Computed values

We ran r²SCAN on TiN(001)/InP(001) interface with Be substituted for In (areal density 1.43 × 10¹⁴ cm⁻²) (remark: the Fermi level reaches a band edge; an idealized interface; this method failed its lab check on Si and Ge) and found that its electron barrier is 1.05 eV and its hole barrier is -0.02 eV.